Computed values

## clean Ru(0001) vs. amorphous SiO2 with 4.1 OH/nm², initial uptake of (2,4-dimethylpentadienyl)(ethylcyclopentadienyl)ruthenium after the inhibitor aniline (100 Pa; a full layer wherever it stays), precursor at 10 Pa
transition-state theory on rev-vdW-DF2//r²SCAN+rVV10 (no better than guessing on published processes) results
remark: this method missed its lab check on sticking probabilities; first steps on ideal surfaces, not a film's selectivity; one patch of a glass that a learned potential made; the limits are for a further step that takes 1 s or no time; the slab has a lower form; this approach missed its lab check on selectivity; uptake on Ru(0001) may be too high; uptake on SiO2 is rough
lower bound on log10(r_uptake on Ru(0001) / r_uptake on SiO2) at 150 °C: 0.1
upper limit of log10(R_Ru(0001)/R_SiO2) for uptake at 150 °C: 9.5